Simulation summary

With r2SCAN meta-GGA, we obtain for interstitial Mo in zinc-blende ZnS (space group F-43m) a nearest-neighbour Mo–S distance, charge state +3 of 2.61 Å, a nearest-neighbour Mo–Zn distance, charge state +2 of 2.55 Å, a nearest-neighbour Mo–Zn distance, charge state +1 of 2.53 Å and a nearest-neighbour Mo–Zn distance, charge state 0 of 2.51 Å.